Simulation summary

| formula | space group | method | remark | B/G | longitudinal acoustic velocity [km/s] | transverse elastic wave velocity v$_{t}$ [km/s] | mean sound velocity v$_{m}$ [km/s] | Debye temp. [K] | κ$_{min}$ [W/(m·K)] |
|---|---|---|---|---|---|---|---|---|---|
| trigonal K$_{4}$Zr$_{5}$O$_{12}$ | P-3m1, trigonal | DFT-r2SCAN | - | 2.33 | 7.11 | 3.72 | 4.16 | 506 | 1.4 |
| triclinic Rb$_{3}$In(IO$_{3}$)$_{6}$ | P-1, triclinic | DFT-r2SCAN | - | 1.49 | 3.38 | 2.01 | 2.22 | 255 | 0.61 |
| triclinic VSb$_{3}$(PO$_{4}$)$_{6}$ | P1, triclinic | r2SCAN+U | - | 1.37 | 6.03 | 3.66 | 4.05 | 511 | 1.3 |
| YbCr2Al20 | Fd-3m | DFT-r2SCAN | metallic, and in good metals electrons carry most of the heat | 1.54 | 6.80 | 4.01 | 4.44 | 525 | 1.3 |
| rhombohedral EuBN$_{2}$ | R-3c, rhombohedral | DFT-r2SCAN | - | 2.28 | 5.62 | 2.96 | 3.30 | 431 | 1.2 |
| HfRuPt2 | P4/mmm | DFT-r2SCAN | metallic, and in good metals electrons carry most of the heat | 1.80 | 5.01 | 2.83 | 3.15 | 375 | 0.95 |
| CuAsTe | Pnma | DFT-r2SCAN | metallic, and in good metals electrons carry most of the heat | 2.61 | 3.91 | 1.97 | 2.21 | 226 | 0.51 |
| luzonite Ga$_{0.75}$Al$_{0.25}$As | - | DFT-r2SCAN | - | 1.56 | 5.27 | 3.10 | 3.43 | 361 | 0.79 |
| SrCuZn | C2/m | DFT-r2SCAN | metallic, and in good metals electrons carry most of the heat | 2.65 | 3.43 | 1.72 | 1.93 | 203 | 0.48 |
| CaNi2Cu3 | P6/mmm | DFT-r2SCAN | metallic, and in good metals electrons carry most of the heat | 2.13 | 5.34 | 2.87 | 3.21 | 396 | 1.1 |
| Sc2Ni2Cu | Immm | DFT-r2SCAN | metallic, and in good metals electrons carry most of the heat | 3.57 | 5.33 | 2.41 | 2.71 | 326 | 0.92 |
| cubic NaNiH$_{3}$ | Pm-3m, cubic | DFT-r2SCAN | - | 1.19 | 6.80 | 4.28 | 4.71 | 707 | 2.2 |